Calculated properties

- amorphous InGaZnO4 of low density (5.24 g/cm³), O atom (of a hydroxyl; neighbours Ga at 1.89 Å (which has 4 O), In at 2.31 Å (4 O); H at 0.975 Å; 0.97 Å from the defect) at interstitial H (charge -1; as a hydroxyl; nearest metals Ga at 2.5 Å, In at 2.8 Å, Zn at 3.1 Å, Ga at 3.2 Å and Zn at 5.4 Å): LAK on r2SCAN geometries (remark: such values missed their lab check; a learned potential made the glass; it may ionize in a larger cell; metals trap two of the electrons, and in HSE06 such forms are almost never as stable as charge +1; includes a lasting rearrangement of the glass) ¹⁷O NMR quadrupolar coupling parameter C_Q -6.54 MHz, quadrupolar asymmetry 0.65